Simulation summary

single adsorbed tantalum atom on (0001)-oriented cobalt strained 3% in biaxial tension / RPBE / nearest-neighbor Co distance at the saddle point of the minimum-barrier hop: 2.26 Å / Δz from the clean surface's topmost atom, at the saddle point of the hop with the lowest activation energy: 1.70 Å / Bader charge at the transition state of the lowest-barrier hop: 0.65 e / absolute value of the Hirshfeld-projected spin moment on the adatom, easiest-hop TS: 0.88 μ_B